{"compound": "Hf2Zr2S3Se5", "space_group": "P3m1", "system": "biaxially strained by +1.5% in the (0001) plane", "method": "r2SCAN+D3(BJ)", "lattice constant a [Å]": 3.779, "lattice constant c [Å]": 24.11, "density [g/cm³]": 5.737, "mean distance to the nearest neighbour [Å]": 2.627, "shortest distance from Hf to its first shell of neighbours [Å]": 2.561, "longest distance from Hf to its first shell of neighbours [Å]": 2.687}
{"compound": "Pt7In", "space_group": "Fm-3m", "method": "DFT (r2SCAN)", "lattice constant a [Å]": 7.952, "density [g/cm³]": 19.56, "mean distance to the nearest neighbour [Å]": 2.811}